Calculated properties

We ran r2SCAN+rVV10 on Al3CO2 [Imm2] and found that its E_f is -1.68 eV/atom.
We ran DFT-r2SCAN on Al3GaO6 [Pc] (non-spin-polarized) and found that its E_f is -2.99 eV/atom.
We ran r2SCAN+rVV10 on MnZn2Ga2P4 [Pbcm] and found that its E_f is -0.28 eV/atom.
We ran DFT-r2SCAN on ZnAgCoMoVSi [P-1] and found that its E_f is -0.22 eV/atom.
We ran DFT-HSE06 on GeS2 [I-4] and found that its E_f is -0.39 eV/atom. Measurements on GeS2 (phase not stated) find a formation enthalpy of -0.4332 eV/atom (298 K).
When CrInO3 [R-3] is calculated with r2SCAN+U, the E_f is -2.12 eV/atom.
We ran r2SCAN+rVV10 on AlInSe2S [Cc] and found that its E_f is -0.87 eV/atom.
We ran r2SCANh on Cs3TeO3Cl [P3m1] and found that its E_f is -1.67 eV/atom.
We ran r2SCAN+rVV10 on SnMg2PBr3 [P-3m1] and found that its E_f is -1.17 eV/atom.
When MnRhO5Se [P21/c] is calculated with HSE06+D3, the E_f is -1.17 eV/atom.
We ran r2SCAN+rVV10 on Ni2Bi2S5 [P63/mmc] and found that its E_f is -0.29 eV/atom.
We ran DFT-r2SCAN on Zr5CaC3 [C2/m] and found that its E_f is -0.67 eV/atom.
When ScRe2CoB3 [Cmcm] is calculated with DFT-r2SCAN, the E_f is -0.41 eV/atom.
When Cu2CdMn3O8 [P4332] is calculated with r2SCAN+rVV10, the E_f is -1.65 eV/atom.
When Si3As2Se3 [P-1] is calculated with r2SCAN+rVV10, the E_f is -0.29 eV/atom.
When Ga3CuO6 [Pmna] is calculated with DFT-r2SCAN, the E_f is -1.64 eV/atom.
We ran r2SCAN+rVV10 on TcClF3 [P-421m] and found that its E_f is -2.03 eV/atom.
When Ni3W3SiP2 [P-62m] is calculated with DFT-r2SCAN, the E_f is -0.34 eV/atom.
We ran DFT-r2SCAN on SrTi2H6 [P63/mmc] and found that its E_f is -0.51 eV/atom.
When Bi9Co2La9 [I4/mmm] is calculated with DFT-r2SCAN, the E_f is -1.05 eV/atom.
When CdMn3S4 [P-43m] is calculated with DFT-r2SCAN, the E_f is -1.03 eV/atom.
We ran r2SCAN+U on copper metaborate [C2/c] and found that its E_f is -2.07 eV/atom.
When Fe3VScLu [R3m] is calculated with DFT-r2SCAN, the E_f is -0.10 eV/atom.
We ran DFT-r2SCAN on YHfGe2N5 [P3m1] and found that its E_f is -0.89 eV/atom.
When CrAlCoBSe6 [P-1] is calculated with r2SCAN+rVV10, the E_f is -0.56 eV/atom.
We ran DFT-r2SCAN on PaThAcO6 [Imm2] and found that its E_f is -3.99 eV/atom.
We ran DFT-r2SCAN on AsSe2 [P21] and found that its E_f is -0.09 eV/atom.
We ran DFT-r2SCAN on Y2HfSi [P4/mbm] and found that its E_f is -0.45 eV/atom.
We ran DFT-r2SCAN on BaRh2Ge2As4 [P-3m1] and found that its E_f is -0.42 eV/atom.
When YLa5Ge4 [I4/mcm] is calculated with DFT-r2SCAN, the E_f is -0.85 eV/atom.
When NbAu2BaS4 [Cm] is calculated with DFT-r2SCAN, the E_f is -1.11 eV/atom.
We ran r2SCAN+rVV10 on CSb7 [Fmmm] and found that its E_f is 0.28 eV/atom.